compound; symmetry; functional; static dielectric constant; observed
BaSnO3; R-3, rhombohedral; DFT (PBEsol); 13; BaSnO3 (Pm-3m): static permittivity 18 (298 K, at 2.5 MHz)